Computed values

When a Co2 Ge2 Lu1(001) slab (I4/mmm) (outermost layer half a plane of Lu, subsurface Ge) is calculated with r²SCAN, the specific surface energy is 1.50 J/m2.
We ran r²SCAN on an orthorhombic zirconium(IV) molybdate(120) slab (outermost layer O, subsurface O, O (out of MoO), half a plane of O, MoO, Mo (out of MoO), Zr and O) and found that its specific surface energy is 0.59 J/m2.